First-principles data

zirconium trialuminide (I4/mmm, tetragonal), D023 structure, in tension along [001], other stresses relaxed by RPBE (remark: the same calculation in r2SCAN missed its lab check; in r2SCAN an instability sets in before the peak) -> ideal tensile strength (first peak of the true stress) 18.9 GPa
an extra Cl atom in amorphous W2N, mean over cells, most stable site half filled in equilibrium with ideal Cl2 gas by PBEsol on rescaled r²SCAN geometries (remark: not checked against measurements; the glass itself settled at a site, which makes this unsure; a cell of the glass isn't fully settled; a most stable site has a host atom moved to another place, and a lower one may have been missed; a learned potential made the glass) -> log10 of the gas pressure in bar (25 °C) 9.3, log10 of the gas pressure in bar (100 °C) 9.4, log10 of the gas pressure in bar (400 °C) 9.3
interstitial O in a stack of monoclinic HfO2(001) between Ti3AlC(001) electrodes, 4.7 Å from the electrode's outer plane at interface 1, in the monoclinic HfO2, 7.5×10¹³ per cm² by r²SCAN (remark: one site in one model; the defect moves or rebonds away from this site) -> number of Bader electrons that the electrode gains from the defect -0.86, Bader charge of the O atom -1.37 e, length of the O atom's shortest bond, to Hf 2.070 Å
amorphous mixed oxide of indium, gallium and zinc in the atomic proportions 2:1:2, O atom (neighbours Ga at 1.89 Å (which has 5 O), Zn at 1.90 Å (4 O), Zn at 1.91 Å (5 O); 3.95 Å from the defect) at an O vacancy (charge 0; the missing O was bonded to 1 In and 3 Zn; nearest metals Zn at 1.5 Å, In at 1.9 Å, Zn at 2.3 Å, Zn at 2.5 Å and Zn at 3.7 Å) by r²SCAN (remark: not checked against measurements; a learned potential made the glass; with the core hole its sign may differ) -> initial-state O 1s binding-energy shift (relative to its element's mean in the defect-free film) -0.49 eV, initial-state O 1s binding-energy shift (relative to the same atom without the defect) -0.50 eV
normal-density SiO<sub>2</sub> continuous random network generated by bond switching, reaction Si-O + H2 → Si-H + H-O of one molecule with one Si-O bond, at one 1.64 Å bond picked for a low product, with the attacked Si bonded to 4 O, and the leaving O to 2 Si at an angle of 143° to the bond by PBE0-D3(BJ) on r²SCAN+rVV10 geometries (remark: barely checked against measurements; the glass is a bond-switching model; probably about 0.2 eV too low, to judge by coupled cluster on molecules) -> transition-state energy (relative to the free gas and the empty glass) 2.03 eV, activation barrier (from the molecule's lowest state beside the bond) 2.17 eV
the reaction Ni(dmap)2* → Ni(CH3N(CH3)CH2C(CH3)O)(dmap)* + H* on Al/Ni-terminated NiAl(110) precovered with 2.4 CH3 per nm², 1.64 nm² cell, dmap: 1-dimethylamino-2-propoxide by harmonic transition-state theory on optB88-vdW//rev-vdW-DF2 (remark: the same calculation in rev-vdW-DF2 missed its lab check on clean surfaces' barriers; may be too fast, as any rise to the separated fragments isn't counted) -> log10 of the forward rate constant in s⁻¹ (200 °C) -0.6, log10 of the forward rate constant in s⁻¹ (300 °C) 1.8, log10 of the forward rate constant in s⁻¹ (400 °C) 3.5
amorphous In-Ga-Zn oxide (In:Ga:Zn = 4:1:1), O atom (bonded to 3 In and 1 Zn; 3.99 Å from the defect) at interstitial H (charge -1; as a hydroxyl; nearest metals In at 2.5 Å, In at 2.5 Å, Zn at 2.5 Å, In at 2.8 Å and In at 3.0 Å) by HSE06 on r²SCAN geometries (remark: such values missed their lab check; a learned potential made the glass; metals trap two of the electrons, and in HSE06 such forms are almost never as stable as charge +1; includes a lasting rearrangement of the glass) -> quadrupole coupling C_Q of ¹⁷O -2.16 MHz
amorphous indium-gallium oxide (2:1 In:Ga), In atom (bonded to 6 O; 2.71 Å from the defect) at interstitial H (charge -1; as a hydroxyl; nearest metals In at 2.5 Å, In at 2.7 Å, In at 2.7 Å, In at 2.7 Å and In at 2.8 Å) by LAK on r²SCAN geometries (remark: such values missed their lab check, which had only other elements; a learned potential made the glass; metals trap two of the electrons, and in HSE06 such forms are almost never as stable as charge +1; includes a lasting rearrangement of the glass) -> quadrupole coupling C_Q of ¹¹⁵In -175 MHz
amorphous gallium-zinc oxide (5:1 Ga:Zn), O atom (bonded to 2 Ga and 2 Zn; 3.22 Å from the defect) at an O vacancy (charge +2; the missing O was bonded to 3 Ga; nearest metals Ga at 1.6 Å, Ga at 2.2 Å, Ga at 2.6 Å, Ga at 3.3 Å and Ga at 3.4 Å) by r²SCAN (remark: not checked against measurements; a learned potential made the glass; includes a lasting rearrangement of the glass; without the cell's charged background, about 0.2 eV higher per unit of positive charge; with the core hole its sign may differ) -> initial-state O 1s binding-energy shift (relative to its element's mean in the defect-free film) 0.35 eV, initial-state O 1s binding-energy shift (relative to the same atom without the defect) -0.01 eV
a shorted capacitor of tetragonal (P4mm) PbTiO3 (001) between Fe(001) electrodes, 17 cation planes thick, ending in PbO, bcc Fe strained to fit the film, abrupt single-domain model, planes counted from the interface that the polarization points away from by r²SCAN+rVV10 (remark: not checked against measurements) -> out-of-plane polar cation-anion offset in cation plane 7 0.41 Å, out-of-plane polar cation-anion offset in cation plane 8 0.30 Å, out-of-plane polar cation-anion offset in cation plane 9 0.41 Å, out-of-plane polar cation-anion offset in cation plane 10 0.30 Å, out-of-plane polar cation-anion offset in cation plane 11 0.40 Å, out-of-plane polar cation-anion offset in cation plane 12 0.30 Å
tungsten mononitride (Pm-3m, cubic), antimony atom occupying a tungsten lattice site (Sb<sub>W</sub>) by optB86b-vdW on r²SCAN geometries (remark: not checked against measurements) -> solution energy (against bulk Sb and bulk W) 4.97 eV
β-silicon nitride, silicon–hafnium complex (Si<sub>N</sub>–Hf<sub>Si</sub>), charge -2, spin 1/2, on the N site with 3 Si at a mean 1.74 Å, about C1 symmetry, nucleus: N with 3 Si at 1.70 to 1.83 Å, 2.73 Å from the atom with the most spin by HSE -> principal ¹⁴N hyperfine value (smallest in size) 1.07 MHz, principal ¹⁴N hyperfine value (middle in size) 1.23 MHz, principal ¹⁴N hyperfine value (largest in size) 5.41 MHz, core-polarization part of the isotropic ¹⁴N hyperfine coupling -1.21 MHz
adsorbed WCl<sub>5</sub> on clean AlN(10-10), coverage 1.08 per nm², reacted: split into WCl4 (on Al and N) and Cl (on Al), 1 W-Cl bond opened by ωB97M-V//r²SCAN+rVV10 (remark: not checked against measurements; other products may be lower) -> reactive adsorption energy from the gas (negative if exothermic) -6.77 eV
wurtzite gallium nitride, cadmium–cadmium complex (Cd<sub>Ga</sub>–Cd<sub>Ga</sub>), charge +1, spin 3/2, about C1 symmetry, nucleus: Ga with 4 N at 1.94 Å, 5.18 Å from the atom with the most spin by DD-PBE0 on HSE06 geometries -> quadrupole coupling eQVzz/h of ⁶⁹Ga 9.78 MHz, net spin on the atom (in its Voronoi cell) -0.004 electrons
otherwise H-covered Si(110), band of the Si-H stretch of SiH bonded to three Si (2 modes per cell) beside the reacting site before the step PH3(g) → PH2* + H* (at two bonded surface atoms (bare Si and bare Si)), 1.3 nm² cell by rev-vdW-DF2 -> mean length of the stretching bonds 1.509 Å
SiHCl<sub>3</sub> on Mo<sub>3</sub>Si(110) with Si termination and an I precoverage of 5.9 per nm², 1.35 nm² cell by rev-vdW-DF2 -> net Bader charge on the adsorbate -0.02 e, work function change on adsorption -0.24 eV, highest harmonic wavenumber of the adsorbate 2236 cm-1
theta-alumina, hydrogen–magnesium complex (H<sub>i</sub>–Mg<sub>Al</sub>), charge -1, spin 1/2, on the Al site with 6 O at a mean 1.93 Å, about C1 symmetry, nucleus: O with 3 Al at 1.79 to 1.95 Å and 1 Mg at 2.07 Å, 2.3 Å from the atom with the most spin by HSE (remark: this charge is never the stable one) -> net p spin on the atom (in its PAW sphere) 0.024 electrons
interstitial O atom in the vicinity of the a-HfO<sub>2</sub>/a-Al<sub>2</sub>O<sub>3</sub> interface, 0.9 Å into the amorphous Al2O3 from interface 2, bonded to 2 O at charge +2, bonded to 2 Al + 2 Hf at charge -2 by r²SCAN (remark: one site in one model; one charge is only metastable; the glass itself may hold the carrier; its depth differs with its charge; the same calculation in HSE06 missed its lab check) -> transition level above valence band of amorphous HfO2 (+2/+1) 0.16 eV
antimonselite (antimony selenide), nitrogen atom occupying a selenium lattice site (N<sub>Se</sub>), on the 4c site with 3 Sb neighbours at a mean 2.87 Å by DD-RSH-CAM (remark: a charge may not be stable; a further charge may be stable; this method missed its lab check) -> highest stable charge 4 e
o-hafnium oxide (Pca2<sub>1</sub>, orthorhombic), zirconium–lanthanum complex (Zr<sub>Hf</sub>–La<sub>Hf</sub>), charge 0, spin 1/2, about C1 symmetry, nucleus: Hf with 7 O at 2.03 to 2.26 Å, 4.01 Å from the atom with the most spin by PBEsol on HSE06 geometries (remark: a lower, rearranged state exists; the electron may be partly the host's own; the isotropic part lacks core polarization) -> isotropic ¹⁷⁷Hf hyperfine coupling a 6.92 MHz, axial ¹⁷⁷Hf hyperfine coupling b (A∥ = a + 2b) 5.23 MHz
thulium-doped tetragonal Hf<sub>0.5</sub>Zr<sub>0.5</sub>O<sub>2</sub> (space group P42/nmc) with Tm on 12.5% of its cation sites and compensating vacancies on 3.12% of its O sites, stress-free, one quasi-random Hf14Zr14Tm4O62 cell by DFT-LDA (remark: the same calculation in r2SCAN+rVV10 missed its lab check) -> mean static permittivity (at fixed strain) 30.7, lowest principal static permittivity (at fixed strain) 23.8, middle principal static permittivity (at fixed strain) 33.3, highest principal static permittivity (at fixed strain) 34.9
Si<sub>2</sub>H<sub>6</sub>* scission to SiH<sub>3</sub>SiH<sub>2</sub>* + H* over Ni-terminated δ-phase Ni<sub>2</sub>Si (100) (lattice axes b < a < c) carrying 5.7 preadsorbed CO per nm², 1.05 nm² cell by optB88-vdW//rev-vdW-DF2 (remark: the same calculation in rev-vdW-DF2 missed its lab check on clean surfaces' barriers; the layer rearranges into a higher form than its reference, and a lower one may exist) -> reverse activation barrier from the separately adsorbed products 0.41 eV
WH(O)Cl<sub>3</sub> + SiH<sub>4</sub> → WH<sub>2</sub>(O)Cl<sub>2</sub> + SiH<sub>3</sub>Cl ligand-exchange transition state in the gas phase, singlet path by ωB97X-V -> W-Cl distance (breaking bond) 2.57 Å, W-Cl Mayer bond order (breaking bond) 0.53, Si-H distance (breaking bond) 1.70 Å, Si-H Mayer bond order (breaking bond) 0.40, W-H distance (forming bond) 1.79 Å, W-H Mayer bond order (forming bond) 0.49
MoOI(ads) on Mo<sub>5</sub>Si<sub>3</sub>(110) with Si termination by rev-vdW-DF2 -> shortest bond from adsorbate Mo to surface Si 2.34 Å, shortest bond from adsorbate Mo to surface Mo 2.84 Å, shortest bond from adsorbate I to surface Mo 2.81 Å, shortest bond from adsorbate O to surface Mo 2.03 Å, Mo-I bond length within the adsorbate 2.85 Å, Mo-O bond length within the adsorbate 2.14 Å